Within r²SCAN, an O vacancy (charge +1; the missing O was bonded to 1 In, 1 Ga and 1 Zn; nearest metals Zn at 1.9 Å, In at 2.1 Å, Ga at 2.1 Å, Ga at 3.1 Å and Zn at 3.7 Å) in a-InGaZnO4 (low density, 4.75 g/cc) (remark: not checked against measurements; a learned potential made the glass; this form is never the stable one in HSE06) is found to have a second-moment width √M2 of the full In, Ga and H ESR hyperfine envelope of 484.7 mT, an rms EPR linewidth ΔB_rms (whole pattern, In, Ga and H hyperfine structure, top-contributing nucleus left out) of 7.0 mT and an effective fraction of the ~170-atom cell over which the spin is delocalised (participation ratio) of 0.034.
Within LAK on r2SCAN geometries, an O vacancy (charge +1; the missing O was bonded to 1 In, 2 Ga and 1 Zn; nearest metals Ga at 1.8 Å, Ga at 2.3 Å, In at 2.3 Å, Zn at 2.8 Å and Ga at 3.4 Å) in amorphous In-Ga-Zn oxide (In:Ga:Zn = 2:3:1) (remark: not checked against measurements; a learned potential made the glass; this form is never the stable one in HSE06) is found to have a second-moment width √M2 of the full In, Ga and H ESR hyperfine envelope of 88.8 mT, an rms EPR linewidth ΔB_rms (whole pattern, In, Ga and H hyperfine structure, top-contributing nucleus left out) of 60.1 mT and an effective fraction of the ~170-atom cell over which the spin is delocalised (participation ratio) of 0.043.
Within HSE06 on r2SCAN geometries, interstitial H (charge 0; with a neutral H atom or a hole on O) in amorphous mixed oxide of indium, gallium and zinc in the atomic proportions 1:3:6 (remark: not checked against measurements; a learned potential made the glass; such forms are almost never the stable ones; some sites aren't minima in HSE06; most sites ionize in HSE06) is found to have an average overall EPR linewidth (standard deviation) from In, Ga and H hyperfine interactions for 11 sites of 16.7 mT, a lowest root-mean-square width of the overall ESR hyperfine envelope from In, Ga and H nuclei among 11 sites of 7.3 mT, a total In, Ga and H hyperfine broadening of the ESR signal (1σ), highest of 11 sites of 26.4 mT and a standard deviation (1σ) across 11 sites of the overall rms ESR linewidth from In, Ga and H hyperfine coupling of 5.6 mT.
Within HSE06 on r2SCAN geometries, an O vacancy holding two H (charge +1; as H2; the missing O was bonded to 2 In, 1 Ga and 1 Zn; nearest metals Zn at 2.3 Å, In at 2.3 Å, In at 2.5 Å, Ga at 2.5 Å and In at 3.3 Å) in amorphous In-Ga-Zn oxide (In:Ga:Zn = 1:2:1) (remark: not checked against measurements; a learned potential made the glass; this form is never the stable one in HSE06) is found to have a second-moment width √M2 of the full In, Ga and H ESR hyperfine envelope of 152.0 mT, an rms EPR linewidth ΔB_rms (whole pattern, In, Ga and H hyperfine structure, top-contributing nucleus left out) of 44.2 mT and an effective fraction of the ~170-atom cell over which the spin is delocalised (participation ratio) of 0.068.
Within r²SCAN, interstitial H (charge 0; as H on metal; nearest metals Zn at 1.7 Å, In at 2.3 Å, In at 2.5 Å, In at 3.1 Å and Zn at 3.2 Å) in amorphous mixed oxide of indium, gallium and zinc in the atomic proportions 5:1:6 (remark: not checked against measurements; a learned potential made the glass; the structure isn't a minimum in HSE06; this form is never the stable one in HSE06) is found to have a second-moment width √M2 of the full In, Ga and H ESR hyperfine envelope of 23.8 mT, an rms EPR linewidth ΔB_rms (whole pattern, In, Ga and H hyperfine structure, top-contributing nucleus left out) of 16.2 mT and an effective fraction of the ~160-atom cell over which the spin is delocalised (participation ratio) of 0.057.
An O vacancy (charge +1; the missing O was bonded to 1 In and 2 Zn; nearest metals Zn at 1.7 Å, Zn at 2.0 Å, In at 2.4 Å, In at 3.4 Å and Zn at 3.6 Å) in amorphous In-Zn oxide (In:Zn = 1:1) was studied in HSE06 on r2SCAN geometries (remark: not checked against measurements; a learned potential made the glass; the structure isn't a minimum in HSE06; it may ionize in a larger cell; this form is never the stable one in HSE06), where its second-moment width √M2 of the full In, Ga and H ESR hyperfine envelope equals 15.9 mT, its rms EPR linewidth ΔB_rms (whole pattern, In, Ga and H hyperfine structure, top-contributing nucleus left out) equals 11.0 mT and its effective fraction of the ~160-atom cell over which the spin is delocalised (participation ratio) equals 0.043.
An O vacancy (charge +1; the missing O was bonded to 1 In and 2 Ga; nearest metals Ga at 1.6 Å, Ga at 1.7 Å, In at 2.6 Å, Ga at 3.3 Å and In at 3.7 Å) in a-In-Ga-O (cation ratio In:Ga = 1:5) was studied in r²SCAN (remark: not checked against measurements; a learned potential made the glass; this form is never the stable one in HSE06), where its second-moment width √M2 of the full In, Ga and H ESR hyperfine envelope equals 80.0 mT, its rms EPR linewidth ΔB_rms (whole pattern, In, Ga and H hyperfine structure, top-contributing nucleus left out) equals 30.4 mT and its effective fraction of the ~180-atom cell over which the spin is delocalised (participation ratio) equals 0.037.
Within LAK on r2SCAN geometries, an O vacancy (charge +1; the missing O was bonded to 1 In and 2 Ga; nearest metals Ga at 2.1 Å, Ga at 2.5 Å, In at 2.6 Å, In at 3.3 Å and Ga at 3.3 Å) in amorphous In-Ga oxide (In:Ga = 2:1) (remark: not checked against measurements; a learned potential made the glass; it may ionize in a larger cell; this form is never the stable one in HSE06) is found to have a second-moment width √M2 of the full In, Ga and H ESR hyperfine envelope of 105.6 mT, an rms EPR linewidth ΔB_rms (whole pattern, In, Ga and H hyperfine structure, top-contributing nucleus left out) of 42.5 mT and an effective fraction of the ~180-atom cell over which the spin is delocalised (participation ratio) of 0.037.
Within LAK on r2SCAN geometries, an O vacancy holding one H (charge 0; as H on metal; the missing O was bonded to 2 Ga and 1 Zn; nearest metals Zn at 1.9 Å, Ga at 2.0 Å, Ga at 2.0 Å, Zn at 2.5 Å and Ga at 3.3 Å) in a-Ga-Zn-O (cation ratio Ga:Zn = 1:2) (remark: not checked against measurements; a learned potential made the glass; it may ionize in a larger cell; this form is never the stable one in HSE06) is found to have a second-moment width √M2 of the full In, Ga and H ESR hyperfine envelope of 99.5 mT, an rms EPR linewidth ΔB_rms (whole pattern, In, Ga and H hyperfine structure, top-contributing nucleus left out) of 16.5 mT and an effective fraction of the ~160-atom cell over which the spin is delocalised (participation ratio) of 0.039.
Within r²SCAN, an O vacancy (charge +1; the missing O was bonded to 1 In, 1 Ga and 1 Zn; nearest metals Ga at 1.7 Å, In at 2.0 Å, Zn at 2.3 Å, In at 3.2 Å and Zn at 3.4 Å) in amorphous mixed oxide of indium, gallium and zinc in the atomic proportions 4:2:3 (remark: not checked against measurements; a learned potential made the glass; this form is never the stable one in HSE06) is found to have a second-moment width √M2 of the full In, Ga and H ESR hyperfine envelope of 82.8 mT, an rms EPR linewidth ΔB_rms (whole pattern, In, Ga and H hyperfine structure, top-contributing nucleus left out) of 43.5 mT and an effective fraction of the ~170-atom cell over which the spin is delocalised (participation ratio) of 0.057.
An O vacancy (charge +1; the missing O was bonded to 1 Ga and 3 Zn; nearest metals Zn at 1.4 Å, Ga at 1.6 Å, Ga at 3.2 Å, Zn at 3.2 Å and Ga at 3.6 Å) in amorphous mixed oxide of indium, gallium and zinc in the atomic proportions 1:3:2 was studied in LAK on r2SCAN geometries (remark: not checked against measurements; a learned potential made the glass; this form is never the stable one in HSE06), where its second-moment width √M2 of the full In, Ga and H ESR hyperfine envelope equals 37.4 mT, its rms EPR linewidth ΔB_rms (whole pattern, In, Ga and H hyperfine structure, top-contributing nucleus left out) equals 2.5 mT and its effective fraction of the ~170-atom cell over which the spin is delocalised (participation ratio) equals 0.045.
Within HSE06 on r2SCAN geometries, an O vacancy (charge +1; the missing O was bonded to 2 Ga and 1 Zn; nearest metals Ga at 1.6 Å, Zn at 2.2 Å, Ga at 2.7 Å, Zn at 2.9 Å and Ga at 3.4 Å) in amorphous mixed oxide of indium, gallium and zinc in the atomic proportions 2:1:2 (remark: not checked against measurements; a learned potential made the glass; this form is never the stable one in HSE06) is found to have a second-moment width √M2 of the full In, Ga and H ESR hyperfine envelope of 95.9 mT, an rms EPR linewidth ΔB_rms (whole pattern, In, Ga and H hyperfine structure, top-contributing nucleus left out) of 6.1 mT and an effective fraction of the ~160-atom cell over which the spin is delocalised (participation ratio) of 0.032.